Computed values

| Crystal | Symmetry | System | Method | Remark | Defect formation energy [eV] |
|---|---|---|---|---|---|
| trigonal HfI3 (hafnium triiodide) | P-31m | neutral hafnium vacancy defect (v_{Hf}), I-rich environment, 24 atoms per supercell | HSE06+D3(BJ) | doubtful: it includes the strain energy of another functional's geometry | -4.8 |
| hexagonal MgNi | P63/mmc | neutral carbon interstitial (C_{i}), Ni-rich environment, 36 atoms per supercell | DFT (PBEsol) | - | 0.9 |
| Ga2Al2As3Sb | P3m1 | neutral As vacancy (next to 1 Al and 3 Ga), 32-atom cell, from the pure elements | DFT (PBEsol) | doubtful | 2.8 |
| YPd4Zn8 | C2/m | neutral Y-on-Pd antisite, 26-atom cell, from the pure elements | DFT (r2SCAN) | - | 1.8 |
| orthorhombic AlGa2N4Y | Pmm2 | neutral yttrium-on-gallium antisite (Y_{Ga}), supercell size: 32 atoms, reference: pure elements | SOGGA | doubtful: it includes the strain energy of another functional's geometry | -1.6 |
| AlNbO4 | C2/c | neutral Nb vacancy, 24-atom cell, from the pure elements | r2SCAN+D3(BJ) | - | 17.1 |
| tetragonal Pd3TiZn2 | P4/mmm | neutral titanium vacancy defect (v_{Ti}), supercell size: 24 atoms, reference: pure elements | MACE-MPA-0 (machine-learned potential) | - | 2.0 |
| rhombohedral AuRh3Y2 | R-3m | neutral yttrium-on-gold antisite (Y_{Au}), supercell size: 24 atoms, reference: pure elements | r2SCAN+SOC | - | 1.3 |
| Ba2BiNbO6 | R3 | neutral Nb interstitial, 30-atom cell, from the pure elements | hybrid DFT (HSE06) | doubtful: it includes the strain energy of another functional's geometry | 0.5 |
| tetragonal Ga3In4Sb7 | I-4m2 | neutral indium vacancy defect (v_{In}) (site 2 of 2), supercell size: 28 atoms, reference: pure elements | PET-OMat-S (machine-learned potential) | - | 2.0 |
| trigonal Ca3Cu2Mg2P4 | P-3m1 | neutral calcium-on-magnesium antisite (Ca_{Mg}), supercell size: 33 atoms, reference: pure elements | PBEsol+D3 | doubtful: it includes the strain energy of another functional's geometry | -0.1 |
| orthorhombic AlCoTi | Cmcm | neutral titanium vacancy defect (v_{Ti}), supercell size: 36 atoms, reference: pure elements | DFT (PBEsol) | - | 2.9 |
| Ti3CoAl8 | P2/m | neutral Al vacancy (site 4 of 5), 24-atom cell, from the pure elements | hybrid DFT (HSE06) | doubtful: it includes the strain energy of another functional's geometry | 2.9 |
| Ge7Si5 | Pm | neutral Ge vacancy (site 5 of 7), 24-atom cell, Ge-rich | WC | doubtful: it includes the strain energy of another functional's geometry | 2.6 |
| rhombohedral HgS5Se2Zn6 | R3m | neutral selenium-on-sulfur antisite (Se_{S}) (site 2 of 5), supercell size: 42 atoms, reference: pure elements | DFT (PBEsol) | - | 0.3 |
| monoclinic Co2Se3Ti | P21/m | neutral lithium interstitial (Li_{i}), supercell size: 24 atoms, reference: pure elements | SevenNet-l3i5 (machine-learned potential) | doubtful: it includes the strain energy of another functional's geometry | -1.4 |